DFT results

formula; space group; case; theory; remark; result
W2AlN; P63/mmc; B substituting for N, 1 in 8; DFT-PBE; -; DOS within ~0.4 eV of EF 0.607 states/eV per atom
ZrCo2Si2; I4/mmm, tetragonal; neutral Co monovacancy, 25-atom cell; DFT-PBEsol; -; DOS within ~0.4 eV of EF 0.579 states/eV per atom
B2 ZnAu; Pm-3m, cubic; neutral Zn monovacancy, 32-atom cell; DFT-r2SCAN; -; DOS within ~0.4 eV of EF 0.236 states/eV per atom
Ni2CaAs2; I4/mmm, tetragonal; P dopant on an As site, 1 in 10; DFT (LDA); -; DOS within ~0.4 eV of EF 0.543 states/eV per atom
ordered Hf1.5Zr1.5PdSi4; Pm, monoclinic; Al dopant on a Si site (site 3 of 8), 12.5% Al; r²SCAN+D3(BJ)-ATM; -; DOS within ~0.4 eV of EF 0.362 states/eV per atom
Be24HfMn; C2/m; -; SCAN; -; "DOS within ~0.4 eV of EF 0.174 states/eV per atom; near-EF spin polarization -2.78 %; maximum local spin moment 3.195 μ_B"
Hf3Ge2; P4/mbm, tetragonal; -; DFT-PBE; -; DOS within ~0.4 eV of EF 0.630 states/eV per atom
Hf4C3N; Pm-3m, cubic; neutral C monovacancy, 32-atom cell; DFT-PBE; -; DOS within ~0.4 eV of EF 0.199 states/eV per atom
IrPd2NiGe2; P-4m2; -; DFT (LDA); -; DOS within ~0.4 eV of EF 0.406 states/eV per atom
Cu3Pd; P4/mmm, tetragonal; neutral antisite Pd on the Cu sublattice (site 2 of 2), under -2% of biaxial strain in the (001) plane, 32-atom cell; r²SCAN+rVV10; -; DOS within ~0.4 eV of EF 0.338 states/eV per atom
Zr2NbMoN4; Pmm2; -; r²SCAN+rVV10; -; DOS within ~0.4 eV of EF 0.370 states/eV per atom
MoW2ReO12; P4mm, tetragonal; -; DFT-PBE; -; DOS within ~0.4 eV of EF 0.139 states/eV per atom
ordered Ta0.25Nb0.75Se2; P2/m, monoclinic; -; DFT-PBEsol; -; DOS within ~0.4 eV of EF 0.643 states/eV per atom
GeGa2Sb2Te7; P3m1, trigonal; neutral Te monovacancy (site 1 of 7), 36-atom cell; DFT (LDA); doubtful: the average over energy may be far from the value at the Fermi level itself, and can even change the other way; DOS within ~0.4 eV of EF 0.339 states/eV per atom
La3ScGe3; P-6m2; -; DFT-PBE; -; DOS within ~0.4 eV of EF 0.637 states/eV per atom
Bi2ZnAlCu12; P-6m2, hexagonal; -; r²SCAN+rVV10; -; DOS within ~0.4 eV of EF 0.301 states/eV per atom
HfTiCu2Si4; P4mm; -; DFT-PBEsol; doubtful; DOS within ~0.4 eV of EF 0.371 states/eV per atom
AlB2-type niobium diboride; P6/mmm, hexagonal; Zr dopant on a Nb site, 1 in 8; DFT-r2SCAN; -; DOS within ~0.4 eV of EF 0.312 states/eV per atom
C15 Cr2Nb; -; Ta dopant on a Nb site, 25% Ta; DFT-PBEsol; doubtful; DOS within ~0.4 eV of EF 0.996 states/eV per atom
copper thiogallate (CuGaS2); P4/mmm, tetragonal; neutral antisite S on the Cu sublattice, 32-atom cell; PBEsol+D3(BJ); -; DOS within ~0.4 eV of EF 0.325 states/eV per atom
Ta3Ge5Si; C2, monoclinic; -; DFT-PBE; -; DOS within ~0.4 eV of EF 0.327 states/eV per atom
Zr2CN; P4/nmm, tetragonal; neutral N monovacancy, 32-atom cell; DFT (LDA); -; DOS within ~0.4 eV of EF 0.232 states/eV per atom
AlMoSi; P3_212, trigonal; Sn dopant on an Al site, 1 in 9; DFT-PBEsol; -; DOS within ~0.4 eV of EF 0.458 states/eV per atom
spinel nickel cobalt sulphide; -; -; DFT (LDA); -; DOS within ~0.4 eV of EF 0.559 states/eV per atom
eta-Ta2N3; -; -; DFT-PBEsol; -; DOS within ~0.4 eV of EF 0.275 states/eV per atom
CuAl2-type NiZr2; -; Ag dopant on a Ni site, 25% Ag; DFT-PBEsol; -; DOS within ~0.4 eV of EF 1.248 states/eV per atom
D023 zirconium trialuminide; I4/mmm, tetragonal; neutral Zr monovacancy, 32-atom cell; DFT-PBEsol; -; DOS within ~0.4 eV of EF 0.307 states/eV per atom
Pt2Co3Mn3; P4mm, tetragonal; Au dopant on a Pt site (next to 8 Co and 4 Mn), 12.5% Au; DFT-PBEsol; not the ground state; "DOS within ~0.4 eV of EF 1.099 states/eV per atom; near-EF spin polarization -33.01 %; net magnetic moment of the simulation cell (spin only) 66.18 μ_B; maximum local spin moment 3.506 μ_B"
ordered Hf0.5Ti0.5VO4; Pmmm, orthorhombic; -; DFT-PBE; doubtful; "DOS within ~0.4 eV of EF 0.408 states/eV per atom; near-EF spin polarization 96.32 %"
Remeika phase Sn13Rh4Ca3; -; Al dopant on a Sn site (12-fold site), 1 in 26; DFT-PBEsol; -; DOS within ~0.4 eV of EF 0.401 states/eV per atom
Sn2CdAg5; Pmm2, orthorhombic; Mg dopant on a Cd site, 1 in 4; DFT-PBEsol; -; DOS within ~0.4 eV of EF 0.264 states/eV per atom
GeSi14C; P3m1, trigonal; -; GFN1-xTB (tight binding); -; DOS within ~0.4 eV of EF 0.098 states/eV per atom